Computed values

a-InGaZnO<sub>4</sub> (cooling rate 270 K/ps), O atom (neighbours Zn at 2.01 Å (which has 4 O), Zn at 2.06 Å (4 O), In at 2.21 Å (5 O), In at 2.22 Å (5 O)), defect-free, quenched sample 8, 1 eV broadening, energy scale calibrated to ZnO's measured peak | r²SCAN with a full core hole (remark: not checked against measurements; a learned potential made the glass) | O K-edge XAS peak cross-section (1st of 3 peaks) 1.34 Mb | O K-edge XANES peak height (absolute cross section, 2nd of 3 peaks) 0.59 Mb | O K-edge XANES peak cross-section (peak 3 of 3) 0.49 Mb
gallium zinc oxide (amorphous, 1 Ga per 1 Zn), O atom (neighbours Zn at 1.82 Å (which has 3 O), Zn at 1.86 Å (4 O), Zn at 1.97 Å (4 O); 3.28 Å from the defect) at an O vacancy (charge 0; the missing O was bonded to 2 Ga and 2 Zn; nearest metals Ga at 1.4 Å, Ga at 1.6 Å, Zn at 2.3 Å, Zn at 2.8 Å and Zn at 2.9 Å), 1 eV broadening, energy scale calibrated to ZnO's measured peak | r²SCAN with a full core hole (remark: not checked against measurements; a learned potential made the glass) | O K-edge XAS peak cross-section (1st of 3 peaks) 0.81 Mb | O K-edge XANES peak height (absolute cross section, 2nd of 3 peaks) 0.85 Mb | O K-edge XANES peak cross-section (peak 3 of 3) 0.48 Mb
amorphous In-Ga-Zn oxide (In:Ga:Zn = 3:2:1), O atom (neighbours Ga at 1.90 Å (which has 5 O), Zn at 1.93 Å (4 O), Zn at 1.97 Å (5 O), In at 2.64 Å (5 O); 2.66 Å from the defect) at an O vacancy (charge +2; the missing O was bonded to 2 In, 1 Ga and 1 Zn; nearest metals In at 2.4 Å, In at 2.5 Å, Ga at 2.6 Å, Zn at 2.9 Å and Zn at 3.0 Å), 1 eV broadening, energy scale calibrated to ZnO's measured peak | r²SCAN with a full core hole (remark: not checked against measurements; a learned potential made the glass) | O K-edge XAS peak cross-section (1st of 3 peaks) 1.38 Mb | O K-edge XANES peak height (absolute cross section, 2nd of 3 peaks) 0.53 Mb | O K-edge XANES peak cross-section (peak 3 of 3) 0.72 Mb